Calculated properties

Compound & Space group & System & Functional & Result \\
\hline
monoclinic Ba3SeO6 & C2/m & - & r²SCAN & volume 16 Å³ per atom \\
trigonal Cd2SeS & P3m1 & temperature: 300, mass of: Se, mass: 127.6 & Boltzmann equation in r2SCAN+rVV10, with Se's mass set to 127.6 & mean lattice thermal conductivity at 300 K by the Boltzmann equation in r2SCAN, with one element's mass changed 4.93 W/(m K); lattice thermal conductivity in its best direction at 300 K by the Boltzmann equation in r2SCAN, with one element's mass changed 5.21 W/(m K); lattice thermal conductivity in its worst direction at 300 K by the Boltzmann equation in r2SCAN, with one element's mass changed 4.36 W/(m K); ratio of the best direction's lattice thermal conductivity to the worst's at 300 K by the Boltzmann equation in r2SCAN, with one element's mass changed 1.19; mean lattice thermal conductivity with one isotope of each element at 300 K by the Boltzmann equation in r2SCAN, with one element's mass changed 5.03 W/(m K); mean width of the phonons, as a share of their frequency, at 300 K by the Boltzmann equation in r2SCAN, with one element's mass changed 1.94 % \\
monoclinic ScTi2O5 & C2/c & - & r²SCAN & transmittance of daylight through a film 20 nm thick 80 % \\
orthorhombic Hf3ZnO & Cmcm & - & r²SCAN & shear modulus 88 GPa; Young's modulus 224 GPa \\